Computed values

ωB97M-V//ωB97X-D3(BJ) predicts that the gas-phase dissociative ionization e⁻ + TaF4(OSiMe3) → TaF3(OSiMe3) + F⁺ + 2 e⁻ (remark: not checked against measurements) has a thermodynamic energy threshold E_thr at 0 K of 23.54 eV. ωB97M-V//ωB97X-D3(BJ) predicts that electron-impact cracking of CoOI2 gas to CoI2⁺ + O + 2e⁻ (remark: not checked against measurements; a ground state's spin is unsure) has a thermodynamic energy threshold E_thr at 0 K of 11.31 eV. ωB97M-V//ωB97X-D3(BJ) gives the gas-phase DEA channel Rh(CO)(PH3) + e⁻ → Rh(CO)⁻ + PH3 (remark: not checked against measurements; unsure, as CCSD(T) disagrees) a thermodynamic energy threshold E_thr at 0 K of 0.47 eV. r2SCAN-D4//ωB97X-D3(BJ) gives the gas-phase dissociative ionization e⁻ + Ru(EtCp)Et(CO)2 → Ru(EtCp)Et(CO) + CO⁺ + 2 e⁻ (remark: not checked against measurements) a thermodynamic energy threshold E_thr at 0 K of 15.61 eV. B2GP-PLYP-D3(BJ)//ωB97X-D3(BJ) gives the gas-phase dissociative electron attachment e⁻ + SnMe(NH2) → Sn(NH2)⁻ + CH3 (remark: not checked against measurements) a thermodynamic energy threshold E_thr at 0 K of 1.91 eV. CCSD(T)//ωB97X-D3(BJ) gives the H⁻ + Ge(SiH3)⁺ ion-pair channel of gas-phase GeH(SiH3) under electron impact (remark: not checked against measurements) a thermodynamic energy threshold E_thr at 0 K of 9.70 eV. ωB97M-V//ωB97X-D3(BJ) gives the gas-phase dissociative electron attachment e⁻ + CF3CH=CHCF3 → CF3CHCH⁻ + CF3 (parent molecule: (E)-1,1,1,4,4,4-hexafluoro-2-butene) (remark: not checked against measurements) a thermodynamic energy threshold E_thr at 0 K of 3.05 eV. PBE0-D3(BJ)//ωB97X-D3(BJ) gives the I⁺ + Be + 2e⁻ channel in the electron ionization of gas-phase BeI (remark: not checked against measurements) a thermodynamic energy threshold E_thr at 0 K of 12.95 eV. PBE0-D3(BJ)//ωB97X-D3(BJ) gives the gas-phase ion-pair formation e⁻ + Ta(NtBu)H2 → Ta(NtBu)H⁺ + H⁻ + e⁻ (remark: not checked against measurements) a thermodynamic energy threshold E_thr at 0 K of 9.16 eV. ωB97M-V//ωB97X-D3(BJ) predicts that the gas-phase ion-pair formation e⁻ + Ru(CO)2(PMe3) → Ru(CO)2⁻ + PMe3⁺ + e⁻ (remark: not checked against measurements) has a thermodynamic energy threshold E_thr at 0 K of 8.44 eV. PBE0-D3(BJ)//ωB97X-D3(BJ) gives the gas-phase dissociative electron attachment e⁻ + Mo(tBu)Cl5 → MoCl5 + tBu⁻ (remark: not checked against measurements; the neutral has a lower form) a thermodynamic energy threshold E_thr at 0 K of 0.32 eV. ωB97M-V//ωB97X-D3(BJ) predicts that the F⁻ + Ir(CO)2⁺ ion-pair channel of gas-phase IrF(CO)2 under electron impact (remark: not checked against measurements; a ground state's spin is unsure) has a thermodynamic energy threshold E_thr at 0 K of 9.68 eV.